[DFT-r2SCAN] a-InGaZnO4 (cooling rate 270 K/ps), O atom (bonded to 3 In and 1 Zn; 2.98 Å from the defect) at interstitial H (charge +1; as a hydroxyl; nearest metals Zn at 2.6 Å, Zn at 2.6 Å, Zn at 2.7 Å, In at 2.9 Å and Ga at 3.1 Å) (remark: not checked against measurements; a learned potential made the glass; without the cell's charged background, about 0.2 eV higher per unit of positive charge; with the core hole its sign may differ): O 1s BE shift (initial state only) vs. mean O BE of the defect-free film = 0.17 eV, ΔEB(O 1s, initial state) with respect to the same site in the defect-free cell = -0.25 eV
[optB88-vdW//r2SCAN+rVV10] α-cristobalite SiO2(101) with 4.9 Si-H per nm², HfCl4 adsorbed, 1.63 nm² cell (remark: not checked against measurements): molecular adsorption energy (negative if bound) = -0.51 eV